First-principles data

## the reaction W((CH3)3CN)2(N(CH3)2)2(g) + 4 N2H4(g) → W(s) + 12 HCN(g) + 17 H2(g)
RPBE//rev-vdW-DF2 results
remark: this method missed its lab check, putting depositions too far uphill
ZPE-uncorrected reaction energy (electronic energies only): 17.75 eV
Gibbs free energy of reaction at 200 °C and 1 bar partial pressure of each gas: -2.53 eV
Gibbs free energy of reaction at 300 °C and 1 bar partial pressure of each gas: -5.83 eV
Gibbs free energy of reaction at 400 °C and 1 bar partial pressure of each gas: -9.16 eV

## atomic I adsorbed on Al-terminated θ-CuAl2(001) precovered with 3.4 CH3CH(CH2)CH3 per nm², 1.46 nm² cell
RPBE//rev-vdW-DF2 results
remark: the same calculation in rev-vdW-DF2 missed its lab check on clean surfaces; the surface itself rearranges
adsorption energy (negative values indicate binding): -1.95 eV
adsorption energy difference from the bare surface (positive if weaker): 0.44 eV

## monoclinic HfO2 in P21/c, W on Hf's site next to interstitial H, charge 0, spin 1/2, about C1 symmetry
DD-PBE0 on HSE06 geometries results
net unpaired spin on all hydrogen atoms combined: 0.00 electrons
net unpaired spin on all hafnium atoms combined: 0.03 electrons
net unpaired spin on all oxygen atoms combined: 0.19 electrons
net unpaired spin on all tungsten atoms combined: 0.78 electrons

## gaseous Ti(OEt), name: ethoxotitanium
G0W0@ωB97X-D3(BJ)//ωB97X-D3(BJ) results
remark: not checked against measurements; a ground state's spin is unsure
electron binding energy of occupied level 7, numbered downward from the highest with degenerate levels taken together: 15.8 eV
electron binding energy of occupied level 8, numbered downward from the highest with degenerate levels taken together: 19.9 eV
electron binding energy of occupied level 9, numbered downward from the highest with degenerate levels taken together: 23.6 eV
electron binding energy of occupied level 10, numbered downward from the highest with degenerate levels taken together: 29.5 eV

## HfO<sub>2</sub>/SiO<sub>2</sub>/Si(001), Si atom (bonded to 1 O at 1.61 Å and 3 Si at 2.32 to 2.33 Å; bonded to the added O; 5.6 Å into the Si from the Si/SiO2 interface at the channel's upper face) at interstitial O (charge 0; 6.5 Å into the Si from the Si/SiO2 interface at the channel's upper face) in a stack
PBEsol ΔSCF on HSE06 geometries results
remark: atoms' shifts narrowly missed their lab check; one small model of the interface; the frozen core made Si's shifts 12% too large in test molecules
Si 2p binding energy shift with respect to the average in the interior of defect-free silicon: 0.49 eV
initial-state part of ΔE<sub>B</sub>(Si 2p) w.r.t. the mean E<sub>B</sub> of interior sites in the Si with the defect absent: 0.19 eV
total minus initial-state Si 2p binding energy shift, both relative to the interior average of the defect-free Si: 0.30 eV

## Rh in Fm-3m, no. 225, Cu_Rh-N_i pair, 108-site supercell
DFT-r2SCAN results
d(Cu–N) in the lowest-energy structure found: 3.32 Å

## GaAs, v<sub>Ga</sub>-Fe<sub>Ga</sub> pair, in the lowest form on its migration path
DFT-HSE06 results
remark: the same calculation in r2SCAN missed its lab check
lowest principal value of the defect elastic dipole, q = -3, Fermi energy at the valence-band maximum (expansion positive): -7.4 eV
median eigenvalue of P<sub>ij</sub> for q = -3 and E<sub>F</sub> = E<sub>v</sub> (positive = lattice expansion): -4.7 eV
largest eigenvalue of the defect force-dipole tensor at charge -3, with the Fermi level at the valence band edge (positive when the defect expands the lattice): -3.7 eV

## α-Al<sub>2</sub>O<sub>3</sub>(0001) after hydroxylation, with 5.1 OH/nm² in terminal and 5.1 OH/nm² in bridging positions, surface O atom (bonded to 2 H and Al; donating an H bond to O; 0.3 Å below the adsorbate-free surface's top heavy atom) beside intact adsorbed acetic acid, coverage 0.73 per nm²
r2SCAN on r2SCAN+rVV10 geometries results
remark: a bond of the surface opens
ground-state QTAIM charge of O: -1.36 e
final-state partial charge on O from Bader analysis, including the charge of the core hole: -0.86 e

## a-GaZnO (Ga:Zn = 5:1), Ga atom (neighbours O at 1.85, 1.88, 1.98 and 2.16 Å; H at 1.62 Å; nearest metal Ga at 2.83 Å; 1.62 Å from the defect) at an O vacancy holding one H (charge 0; as H on metal; the missing O was bonded to 3 Ga and 1 Zn; nearest metals Ga at 1.6 Å, Ga at 1.9 Å, Ga at 2.0 Å, Zn at 2.6 Å and Ga at 3.5 Å)
LAK on r2SCAN geometries results
remark: a learned potential made the glass; this form is never the stable one in HSE06
local s spin magnetization inside the PAW sphere: 0.022 electrons
p component of the local spin magnetization in the PAW sphere: 0.029 electrons
d contribution to the atomic spin moment inside the PAW sphere: 0.004 electrons

## zinc-blende CdTe in F-43m, Pb on Cd's site, net spin 0 μB at charge +2 and 1 μB at charge +1
DD-r2SCAN results
remark: from an extrapolated curve; such barriers missed their lab check, and real ones can be far lower
classical activation energy for electron capture at charge +2, from the CC diagram: 1.34 eV

## a-InGaO (In:Ga = 3:1), In atom (bonded to 6 O; 3.10 Å from the defect) at interstitial H (charge -1; as a hydroxyl; nearest metals Ga at 2.3 Å, Ga at 2.4 Å, In at 2.8 Å, In at 3.0 Å and In at 3.1 Å)
DFT-r2SCAN results
remark: such values missed their lab check, which had only other elements; a learned potential made the glass; it may ionize in a larger cell; metals trap two of the electrons, and in HSE06 such forms are almost never as stable as charge +1
¹¹⁵In quadrupolar coupling constant C_Q: 93 MHz
asymmetry parameter of the nuclear quadrupole interaction: 0.76

## amorphous 4:1:1 indium-gallium-zinc oxide, H atom (of a hydroxyl; nearest O at 0.971 and 2.30 Å; its O has Ga at 1.93 Å (which has 5 O), In at 2.25 Å (6 O)) at interstitial H (charge +1; as a hydroxyl; nearest metals Ga at 2.3 Å, Ga at 2.6 Å, In at 2.7 Å, Zn at 3.2 Å and In at 3.2 Å)
LAK on r2SCAN geometries results
remark: such values missed their lab check, which had only other elements; a learned potential made the glass
²H C_Q: 0.283 MHz
asymmetry parameter of the nuclear quadrupole interaction: 0.08